First-principles data

trigonal CsNaNpF6 in #163; r²SCAN+U; mean Bader charge on cesium atoms 0.95 e; mean Bader charge on sodium atoms 0.91 e; mean Bader charge on neptunium atoms 2.77 e; mean Bader charge on fluorine atoms -0.77 e
tetragonal Fe3NiRh12 in #123; r2SCAN; mean Bader charge on iron atoms 0.79 e; mean Bader charge on nickel atoms 0.28 e; mean Bader charge on rhodium atoms -0.22 e
LaPt2Ag2 in I4/mmm; r2SCAN; mean Bader charge on lanthanum atoms 1.72 e; mean Bader charge on platinum atoms -0.89 e; mean Bader charge on silver atoms 0.03 e
rhombohedral CsRbAuBr in #160; r²SCAN+rVV10; mean Bader charge on cesium atoms 0.80 e; mean Bader charge on rubidium atoms 0.82 e; mean Bader charge on gold atoms -0.79 e; mean Bader charge on bromine atoms -0.83 e
rhombohedral Sr2Hf7O16 in #148; r2SCAN; mean Bader charge on strontium atoms 1.62 e; mean Bader charge on hafnium atoms 2.72 e; mean Bader charge on oxygen atoms -1.39 e
triclinic VO2 in #2; r²SCAN+U; mean Bader charge on vanadium atoms 2.21 e; mean Bader charge on oxygen atoms -1.11 e
tetragonal MoCoNi2 in #119; r2SCAN; mean Bader charge on molybdenum atoms 0.70 e; mean Bader charge on cobalt atoms -0.11 e; mean Bader charge on nickel atoms -0.29 e
orthorhombic V13Pd3 in #38; r2SCAN; mean Bader charge on vanadium atoms 0.30 e; mean Bader charge on palladium atoms -1.28 e
6R-PbI2 in R-3m; r²SCAN+rVV10; mean Bader charge on lead atoms 1.00 e; mean Bader charge on iodine atoms -0.50 e
hexagonal La2Mg6In3 in #189; r2SCAN; mean Bader charge on lanthanum atoms 1.38 e; mean Bader charge on magnesium atoms 1.05 e; mean Bader charge on indium atoms -2.82 e
Ti3Si4 in Cmcm; r2SCAN; mean Bader charge on titanium atoms 1.29 e; mean Bader charge on silicon atoms -0.97 e
RbPoO2(OH) in P-1; r2SCAN; mean Bader charge on rubidium atoms 0.87 e; mean Bader charge on polonium atoms 2.29 e; mean Bader charge on oxygen atoms -1.25 e; mean Bader charge on hydrogen atoms 0.58 e
rhombohedral ScZrMnNi3 in #160; r2SCAN; mean Bader charge on scandium atoms 1.48 e; mean Bader charge on zirconium atoms 1.35 e; mean Bader charge on manganese atoms -0.09 e; mean Bader charge on nickel atoms -0.91 e
orthorhombic Yb2RuB6 in #55; r2SCAN; mean Bader charge on ytterbium atoms 1.57 e; mean Bader charge on ruthenium atoms 0.02 e; mean Bader charge on boron atoms -0.53 e
orthorhombic HfZn2Ga2 in #63; r2SCAN; mean Bader charge on hafnium atoms 1.33 e; mean Bader charge on zinc atoms -0.17 e; mean Bader charge on gallium atoms -0.50 e
orthorhombic AgSnTeS4 in #74; r2SCAN; mean Bader charge on silver atoms 0.49 e; mean Bader charge on tin atoms 1.45 e; mean Bader charge on tellurium atoms 1.16 e; mean Bader charge on sulfur atoms -0.78 e
SrLa2TiN4 in Cmcm; r2SCAN; mean Bader charge on strontium atoms 1.51 e; mean Bader charge on lanthanum atoms 1.84 e; mean Bader charge on titanium atoms 1.88 e; mean Bader charge on nitrogen atoms -1.76 e
rhombohedral Ba3Ca2Mg7 in #166; r2SCAN; mean Bader charge on barium atoms 0.99 e; mean Bader charge on calcium atoms 1.06 e; mean Bader charge on magnesium atoms -0.73 e
orthorhombic Mg2Pd2Au7 in #71; r2SCAN; mean Bader charge on magnesium atoms 1.65 e; mean Bader charge on palladium atoms -0.19 e; mean Bader charge on gold atoms -0.42 e
monoclinic K2Cd(SeCN)4·2H2O in #15; r²SCAN+rVV10; mean Bader charge on potassium atoms 0.89 e; mean Bader charge on cadmium atoms 0.84 e; mean Bader charge on carbon atoms 0.74 e; mean Bader charge on oxygen atoms -1.25 e; mean Bader charge on nitrogen atoms -1.38 e; mean Bader charge on hydrogen atoms 0.61 e
monoclinic KSH in #11; r2SCAN; mean Bader charge on potassium atoms 0.83 e; mean Bader charge on hydrogen atoms -0.12 e; mean Bader charge on sulfur atoms -0.71 e
monoclinic Sb3SCl7 in #8; r²SCAN+rVV10; mean Bader charge on antimony atoms 1.59 e; mean Bader charge on sulfur atoms -0.80 e; mean Bader charge on chlorine atoms -0.57 e
VSe2 in Cmce; r²SCAN+rVV10; mean Bader charge on vanadium atoms 1.36 e; mean Bader charge on selenium atoms -0.68 e
Mg14FeSn in P-6m2; r2SCAN; mean Bader charge on magnesium atoms 0.60 e; mean Bader charge on iron atoms -3.90 e; mean Bader charge on tin atoms -3.08 e